Calculated properties

- Y2Al3BN6 (space group P3m1): HSE06 computed E_gap 2.86 eV
- ordered In₀.₅Ga₀.₅N (space group P3m1), -1.5% strain applied along the [11̄00] axis: GFN1-xTB (tight binding) lowest zone-center optical phonon frequency (negative if imaginary) 78.69 cm⁻¹
- ordered Sn₀.₅Ge₀.₂₅Si₀.₂₅O₂ (space group Cmm2), (010)-plane biaxial strain: +3%: rigid-ion Morse (force field) atomic volume 10.8 Å3/atom
- Bi1 Mn1 Sb1 Te4, 2D form: PBEsol maximum site-projected spin moment 4.084 μB
- Ga2 N3 Sc1 (space group P3m1), at the lattice parameters of ScIn₂N₃: PBEsol (remark: without LO-TO splitting) maximum zone-center phonon frequency (no LO-TO splitting) 540 cm⁻¹
- Ge1 Hf2 N4 (space group P2₁/m), P = 5 GPa: PBE computed E_gap 1.65 eV
- Ga4Sn3Pb (space group I-42m): RPBE (remark: doubtful: it includes the strain energy of another functional's geometry) formation energy from the elements 0.14 eV/atom
- Cs1 La1 S2 (space group R3̄m): PBE computed E_gap 2.51 eV
- Ta3Ti2C5 (space group I4/mmm): PET-MAD-S 1.6 (machine-learned potential) arithmetic mean of the Voigt and Reuss shear moduli 164.0 GPa, E_Hill 402.9 GPa, second-order elastic constant C11 457.6 GPa, second-order elastic constant C12 208.7 GPa, second-order elastic constant C13 81.85 GPa, second-order elastic constant C33 568.4 GPa
- As4 Ge3 (space group Fd3̄m): PBEsol mass density 5.560 g/cc, avg. NN distance rNN 2.514 angstrom, lattice parameter a 10.73 angstrom, ⟨dNN⟩ (As site, 4-fold coordination) 2.567 angstrom
- MoSeTe (space group P-6m2): r²SCAN+D3(BJ) electron effective mass m* 0.65 m_0
- Ni2 P2 Y1 (space group I4/mmm): r2SCAN computed E_gap 0.00 eV